G0W0@ωB97X-D3(BJ)//ωB97X-D3(BJ) predicts that gaseous HfF3Cl (name: chlorotrifluorohafnium) (remark: not checked against measurements) has an EB of occupied level 1 (numbered from the HOMO, degenerate levels grouped) of 12.8 eV, an EB of occupied level 2 (numbered from the HOMO, degenerate levels grouped) of 13.8 eV, an EB of occupied level 3 (numbered from the HOMO, degenerate levels grouped) of 15.4 eV, an EB of occupied level 4 (numbered from the HOMO, degenerate levels grouped) of 16.0 eV, an EB of occupied level 5 (numbered from the HOMO, degenerate levels grouped) of 16.6 eV and an EB of occupied level 6 (numbered from the HOMO, degenerate levels grouped) of 25.2 eV.
G0W0@ωB97X-D3(BJ)//ωB97X-D3(BJ) predicts that gaseous SiH2(OH2) (name: aquadihydridosilicon) has an EB of occupied level 1 (numbered from the HOMO, degenerate levels grouped) of 8.2 eV, an EB of occupied level 2 (numbered from the HOMO, degenerate levels grouped) of 11.1 eV, an EB of occupied level 3 (numbered from the HOMO, degenerate levels grouped) of 14.3 eV, an EB of occupied level 4 (numbered from the HOMO, degenerate levels grouped) of 16.0 eV and an EB of occupied level 5 (numbered from the HOMO, degenerate levels grouped) of 18.3 eV.
G0W0@ωB97X-D3(BJ)//ωB97X-D3(BJ) predicts that gaseous ZnEt(OtBu) (name: (tert-butoxo)(ethyl)zinc) has an EB of occupied level 1 (numbered from the HOMO, degenerate levels grouped) of 9.4 eV.
G0W0@ωB97X-D3(BJ)//ωB97X-D3(BJ) predicts that gaseous TiCl4(NCMe) (name: (acetonitrile)tetrachlorotitanium) (remark: not checked against measurements) has an EB of occupied level 1 (numbered from the HOMO, degenerate levels grouped) of 10.7 eV, an EB of occupied level 2 (numbered from the HOMO, degenerate levels grouped) of 11.2 eV, an EB of occupied level 3 (numbered from the HOMO, degenerate levels grouped) of 11.2 eV, an EB of occupied level 4 (numbered from the HOMO, degenerate levels grouped) of 11.9 eV, an EB of occupied level 5 (numbered from the HOMO, degenerate levels grouped) of 12.3 eV and an EB of occupied level 6 (numbered from the HOMO, degenerate levels grouped) of 12.7 eV.
G0W0@ωB97X-D3(BJ)//ωB97X-D3(BJ) predicts that gaseous As(OMe)2 (name: dimethoxoarsenic) (remark: not checked against measurements) has an EB of occupied level 1 (numbered from the HOMO, degenerate levels grouped) of 8.0 eV, an EB of occupied level 2 (numbered from the HOMO, degenerate levels grouped) of 10.3 eV, an EB of occupied level 3 (numbered from the HOMO, degenerate levels grouped) of 10.8 eV, an EB of occupied level 4 (numbered from the HOMO, degenerate levels grouped) of 10.9 eV, an EB of occupied level 5 (numbered from the HOMO, degenerate levels grouped) of 11.8 eV and an EB of occupied level 6 (numbered from the HOMO, degenerate levels grouped) of 11.9 eV.
G0W0@ωB97X-D3(BJ)//ωB97X-D3(BJ) predicts that gaseous Ir(allyl)(CO) (name: (allyl)(carbonyl)iridium) (remark: not checked against measurements) has an EB of occupied level 1 (numbered from the HOMO, degenerate levels grouped) of 7.5 eV, an EB of occupied level 2 (numbered from the HOMO, degenerate levels grouped) of 7.9 eV, an EB of occupied level 3 (numbered from the HOMO, degenerate levels grouped) of 8.5 eV, an EB of occupied level 4 (numbered from the HOMO, degenerate levels grouped) of 8.9 eV, an EB of occupied level 5 (numbered from the HOMO, degenerate levels grouped) of 10.3 eV and an EB of occupied level 6 (numbered from the HOMO, degenerate levels grouped) of 11.8 eV.
G0W0@ωB97X-D3(BJ)//ωB97X-D3(BJ) gives gaseous MoCl2(CO) (name: carbonyldichloromolybdenum) (remark: not checked against measurements; a ground state's spin is unsure) an EB of occupied level 1 (numbered from the HOMO, degenerate levels grouped) of 8.8 eV, an EB of occupied level 2 (numbered from the HOMO, degenerate levels grouped) of 9.7 eV, an EB of occupied level 3 (numbered from the HOMO, degenerate levels grouped) of 10.3 eV, an EB of occupied level 4 (numbered from the HOMO, degenerate levels grouped) of 11.6 eV, an EB of occupied level 5 (numbered from the HOMO, degenerate levels grouped) of 11.8 eV and an EB of occupied level 6 (numbered from the HOMO, degenerate levels grouped) of 11.9 eV.
G0W0@ωB97X-D3(BJ)//ωB97X-D3(BJ) gives gaseous PHEt (name: ethylhydridophosphorus) (remark: not checked against measurements) an EB of occupied level 1 (numbered from the HOMO, degenerate levels grouped) of 8.9 eV, an EB of occupied level 2 (numbered from the HOMO, degenerate levels grouped) of 10.1 eV, an EB of occupied level 3 (numbered from the HOMO, degenerate levels grouped) of 10.5 eV, an EB of occupied level 4 (numbered from the HOMO, degenerate levels grouped) of 12.1 eV, an EB of occupied level 5 (numbered from the HOMO, degenerate levels grouped) of 13.1 eV and an EB of occupied level 6 (numbered from the HOMO, degenerate levels grouped) of 13.5 eV.
G0W0@ωB97X-D3(BJ)//ωB97X-D3(BJ) gives gaseous Ti(MeCp)Br3 (name: tribromo(methylcyclopentadienyl)titanium) (remark: not checked against measurements) an EB of occupied level 1 (numbered from the HOMO, degenerate levels grouped) of 9.3 eV, an EB of occupied level 2 (numbered from the HOMO, degenerate levels grouped) of 9.8 eV, an EB of occupied level 3 (numbered from the HOMO, degenerate levels grouped) of 10.6 eV, an EB of occupied level 4 (numbered from the HOMO, degenerate levels grouped) of 10.9 eV, an EB of occupied level 5 (numbered from the HOMO, degenerate levels grouped) of 11.1 eV and an EB of occupied level 6 (numbered from the HOMO, degenerate levels grouped) of 11.4 eV.
G0W0@ωB97X-D3(BJ)//ωB97X-D3(BJ) predicts that gaseous VOBr (name: bromooxovanadium) (remark: not checked against measurements) has an EB of occupied level 1 (numbered from the HOMO, degenerate levels grouped) of 9.4 eV, an EB of occupied level 2 (numbered from the HOMO, degenerate levels grouped) of 10.6 eV, an EB of occupied level 3 (numbered from the HOMO, degenerate levels grouped) of 10.6 eV, an EB of occupied level 4 (numbered from the HOMO, degenerate levels grouped) of 10.7 eV, an EB of occupied level 5 (numbered from the HOMO, degenerate levels grouped) of 11.3 eV and an EB of occupied level 6 (numbered from the HOMO, degenerate levels grouped) of 11.3 eV.
G0W0@ωB97X-D3(BJ)//ωB97X-D3(BJ) predicts that gaseous RuMeCl3 (name: trichloro(methyl)ruthenium) (remark: not checked against measurements; a ground state's spin is unsure) has an EB of occupied level 1 (numbered from the HOMO, degenerate levels grouped) of 9.5 eV, an EB of occupied level 2 (numbered from the HOMO, degenerate levels grouped) of 11.6 eV, an EB of occupied level 3 (numbered from the HOMO, degenerate levels grouped) of 11.9 eV, an EB of occupied level 4 (numbered from the HOMO, degenerate levels grouped) of 12.1 eV, an EB of occupied level 5 (numbered from the HOMO, degenerate levels grouped) of 12.7 eV and an EB of occupied level 6 (numbered from the HOMO, degenerate levels grouped) of 13.1 eV.
G0W0@ωB97X-D3(BJ)//ωB97X-D3(BJ) gives gaseous W(O)Et4 (name: tetraethyloxotungsten) (remark: not checked against measurements) an EB of occupied level 1 (numbered from the HOMO, degenerate levels grouped) of 8.7 eV, an EB of occupied level 2 (numbered from the HOMO, degenerate levels grouped) of 9.0 eV, an EB of occupied level 3 (numbered from the HOMO, degenerate levels grouped) of 10.3 eV, an EB of occupied level 4 (numbered from the HOMO, degenerate levels grouped) of 10.7 eV, an EB of occupied level 5 (numbered from the HOMO, degenerate levels grouped) of 11.7 eV and an EB of occupied level 6 (numbered from the HOMO, degenerate levels grouped) of 11.8 eV.
G0W0@ωB97X-D3(BJ)//ωB97X-D3(BJ) predicts that gaseous GaH(NEtMe) (name: (ethylmethylamido)hydridogallium) (remark: not checked against measurements) has an EB of occupied level 1 (numbered from the HOMO, degenerate levels grouped) of 7.7 eV, an EB of occupied level 2 (numbered from the HOMO, degenerate levels grouped) of 8.4 eV, an EB of occupied level 3 (numbered from the HOMO, degenerate levels grouped) of 10.9 eV, an EB of occupied level 4 (numbered from the HOMO, degenerate levels grouped) of 11.4 eV, an EB of occupied level 5 (numbered from the HOMO, degenerate levels grouped) of 12.6 eV and an EB of occupied level 6 (numbered from the HOMO, degenerate levels grouped) of 12.7 eV.
G0W0@ωB97X-D3(BJ)//ωB97X-D3(BJ) gives gaseous ZnMe2(py) (name: dimethyl(pyridine)zinc) an EB of occupied level 1 (numbered from the HOMO, degenerate levels grouped) of 8.6 eV.
G0W0@ωB97X-D3(BJ)//ωB97X-D3(BJ) gives gaseous AlMe2(iBu) (name: isobutyldimethylaluminium) an EB of occupied level 1 (numbered from the HOMO, degenerate levels grouped) of 9.4 eV.
G0W0@ωB97X-D3(BJ)//ωB97X-D3(BJ) gives gaseous Nb(vinyl)F4 (name: tetrafluoro(vinyl)niobium) (remark: not checked against measurements) an EB of occupied level 1 (numbered from the HOMO, degenerate levels grouped) of 11.3 eV, an EB of occupied level 2 (numbered from the HOMO, degenerate levels grouped) of 11.6 eV, an EB of occupied level 3 (numbered from the HOMO, degenerate levels grouped) of 14.4 eV, an EB of occupied level 4 (numbered from the HOMO, degenerate levels grouped) of 14.8 eV, an EB of occupied level 5 (numbered from the HOMO, degenerate levels grouped) of 15.0 eV and an EB of occupied level 6 (numbered from the HOMO, degenerate levels grouped) of 15.5 eV.
G0W0@ωB97X-D3(BJ)//ωB97X-D3(BJ) predicts that gaseous W(CO)3 (name: tricarbonyltungsten) (remark: not checked against measurements) has an EB of occupied level 1 (numbered from the HOMO, degenerate levels grouped) of 7.9 eV, an EB of occupied level 2 (numbered from the HOMO, degenerate levels grouped) of 8.2 eV, an EB of occupied level 3 (numbered from the HOMO, degenerate levels grouped) of 14.1 eV, an EB of occupied level 4 (numbered from the HOMO, degenerate levels grouped) of 14.7 eV, an EB of occupied level 5 (numbered from the HOMO, degenerate levels grouped) of 14.9 eV and an EB of occupied level 6 (numbered from the HOMO, degenerate levels grouped) of 15.3 eV.
G0W0@ωB97X-D3(BJ)//ωB97X-D3(BJ) predicts that gaseous TaO(NH2)2 (name: diamidooxotantalum) (remark: not checked against measurements) has an EB of occupied level 1 (numbered from the HOMO, degenerate levels grouped) of 7.5 eV, an EB of occupied level 2 (numbered from the HOMO, degenerate levels grouped) of 10.2 eV, an EB of occupied level 3 (numbered from the HOMO, degenerate levels grouped) of 10.8 eV, an EB of occupied level 4 (numbered from the HOMO, degenerate levels grouped) of 11.0 eV, an EB of occupied level 5 (numbered from the HOMO, degenerate levels grouped) of 11.5 eV and an EB of occupied level 6 (numbered from the HOMO, degenerate levels grouped) of 11.5 eV.
G0W0@ωB97X-D3(BJ)//ωB97X-D3(BJ) predicts that gaseous HfCpBr2 (name: dibromo(cyclopentadienyl)hafnium) (remark: not checked against measurements) has an EB of occupied level 1 (numbered from the HOMO, degenerate levels grouped) of 6.7 eV, an EB of occupied level 2 (numbered from the HOMO, degenerate levels grouped) of 9.6 eV, an EB of occupied level 3 (numbered from the HOMO, degenerate levels grouped) of 10.0 eV, an EB of occupied level 4 (numbered from the HOMO, degenerate levels grouped) of 10.7 eV, an EB of occupied level 5 (numbered from the HOMO, degenerate levels grouped) of 10.7 eV and an EB of occupied level 6 (numbered from the HOMO, degenerate levels grouped) of 11.0 eV.
G0W0@ωB97X-D3(BJ)//ωB97X-D3(BJ) predicts that gaseous OsS3 (name: osmium trisulfide) (remark: not checked against measurements) has an EB of occupied level 1 (numbered from the HOMO, degenerate levels grouped) of 9.6 eV, an EB of occupied level 2 (numbered from the HOMO, degenerate levels grouped) of 9.7 eV, an EB of occupied level 3 (numbered from the HOMO, degenerate levels grouped) of 10.5 eV, an EB of occupied level 4 (numbered from the HOMO, degenerate levels grouped) of 10.8 eV, an EB of occupied level 5 (numbered from the HOMO, degenerate levels grouped) of 12.2 eV and an EB of occupied level 6 (numbered from the HOMO, degenerate levels grouped) of 13.3 eV.
G0W0@ωB97X-D3(BJ)//ωB97X-D3(BJ) predicts that gaseous CH2CHO (name: vinoxy radical) (remark: not checked against measurements) has an EB of occupied level 1 (numbered from the HOMO, degenerate levels grouped) of 10.4 eV, an EB of occupied level 2 (numbered from the HOMO, degenerate levels grouped) of 10.5 eV, an EB of occupied level 3 (numbered from the HOMO, degenerate levels grouped) of 10.8 eV, an EB of occupied level 4 (numbered from the HOMO, degenerate levels grouped) of 13.5 eV, an EB of occupied level 5 (numbered from the HOMO, degenerate levels grouped) of 14.7 eV and an EB of occupied level 6 (numbered from the HOMO, degenerate levels grouped) of 14.9 eV.
G0W0@ωB97X-D3(BJ)//ωB97X-D3(BJ) predicts that gaseous aniline has an EB of occupied level 1 (numbered from the HOMO, degenerate levels grouped) of 8.0 eV, an EB of occupied level 2 (numbered from the HOMO, degenerate levels grouped) of 9.1 eV, an EB of occupied level 3 (numbered from the HOMO, degenerate levels grouped) of 11.2 eV, an EB of occupied level 4 (numbered from the HOMO, degenerate levels grouped) of 12.1 eV, an EB of occupied level 5 (numbered from the HOMO, degenerate levels grouped) of 12.6 eV and an EB of occupied level 6 (numbered from the HOMO, degenerate levels grouped) of 13.1 eV.
G0W0@ωB97X-D3(BJ)//ωB97X-D3(BJ) gives gaseous AsMe2(NHMe) (name: dimethyl(methylamino)arsine) an EB of occupied level 1 (numbered from the HOMO, degenerate levels grouped) of 8.8 eV, an EB of occupied level 2 (numbered from the HOMO, degenerate levels grouped) of 9.0 eV, an EB of occupied level 3 (numbered from the HOMO, degenerate levels grouped) of 11.4 eV, an EB of occupied level 4 (numbered from the HOMO, degenerate levels grouped) of 12.2 eV, an EB of occupied level 5 (numbered from the HOMO, degenerate levels grouped) of 13.9 eV and an EB of occupied level 6 (numbered from the HOMO, degenerate levels grouped) of 14.6 eV.
G0W0@ωB97X-D3(BJ)//ωB97X-D3(BJ) gives gaseous YH(OMe)2 (name: hydridodimethoxoyttrium) (remark: not checked against measurements) an EB of occupied level 1 (numbered from the HOMO, degenerate levels grouped) of 8.9 eV, an EB of occupied level 2 (numbered from the HOMO, degenerate levels grouped) of 10.3 eV, an EB of occupied level 3 (numbered from the HOMO, degenerate levels grouped) of 10.5 eV, an EB of occupied level 4 (numbered from the HOMO, degenerate levels grouped) of 14.4 eV, an EB of occupied level 5 (numbered from the HOMO, degenerate levels grouped) of 15.1 eV and an EB of occupied level 6 (numbered from the HOMO, degenerate levels grouped) of 15.2 eV.